| Formula | Space group | System | Method | Remark | Result |
|---|---|---|---|---|---|
| NbN | P-6m2, No. 187 | substitutional Be on the Nb site (BeNb) | PBEsol on r2SCAN geometries | not checked against measurements | heat of solution of beryllium (references: bulk Be and bulk Nb) 3.42 eV |
| added Zn atom in a-SiOCN (11% H) | - | charge state +1, EF at midgap, averaged over the lowest-energy site of each cell | r²SCAN | not checked against measurements; the glass is a bond-switching model | solution energy with bulk zinc as the reference state 2.25 eV; E_sol vs. isolated Zn atom 0.78 eV |
| Ti2AlC | P63/mmc | N trapped at a vacancy of Ti, N next to 2 Al and 2 Ti, one Al atom moved from its own site to a site of Ti, including the vacancy's formation, N taken from N2 gas, removed Ti referred to the pure element | PBEsol on rescaled r2SCAN geometries | not checked against measurements | energy of solution ΔE_sol (ZPE not included) 2.94 eV; E_sol incl. r2SCAN ZPE 2.95 eV |
| Ni2Si | Pnma | interstitial Ta | r²SCAN | not checked against measurements; the whole cell distorts, so it may depend on the cell's size; it pushes an atom of Ni off its site | E_sol(Ta) vs. bulk Ta 3.80 eV |
| W2C | P-31m, No. 162 | interstitial In atom (In_i) | PBEsol on r2SCAN geometries | not checked against measurements | E_sol(In) vs. bulk In 7.71 eV |
| interstitial Ga in amorphous Ti37Al27C36 | - | relaxation started from the biggest holes in the network, averaged over sites | PBEsol on r2SCAN geometries | not checked against measurements; a learned potential made the glass; an estimate, as the glass settled further at some sites | solution energy with bulk gallium as the reference state 0.30 eV |
| Ti2CN | I41/amd, No. 141 | interstitial Cl atom (Cl_i), ground-state site, Cl displaces host C from its site, NN shell 6 Ti/8 N/1 C, ejected C off the lattice, Cl supplied by HCl, H2 released | r²SCAN | not checked against measurements; the lowest interstitial has a host atom off its site, which may take a high barrier to reach; in the undisturbed crystal it would dissolve less, bind to vacancies much more strongly and perhaps move faster; the small cell strains the interstitial, raising its energy | energy of solution ΔE_sol (ZPE not included) 7.61 eV; dissolution energy including zero-point vibrational energy 7.63 eV |
| Os | P63/mmc, No. 194 | Ni on a lattice site (NiOs) | RPBE on r2SCAN geometries | not checked against measurements | E_sol(Ni) vs. bulk Ni 0.62 eV |